Calculated properties

With r²SCAN, we obtain for a neutral vacancy on the In sublattice in Ba$_{2}$LuInSe$_{5}$ [P2$_{1}$, No. 4] (36-atom cell, from the pure elements) a defect formation enthalpy ΔH$_{f}$ of 3.72 eV.